Calculated properties

Within r2SCAN+rVV10, an F atom (in F5W; bonded to W; F-W 1.88 Å) of the adsorbed product of the step WF6 → WF5* + F* on clean Al(111) (coverage 0.91 per nm²) (remark: the product may have lower forms) is found to have a height above the topmost non-hydrogen atom of the adsorbate-free surface of 2.6 angstrom.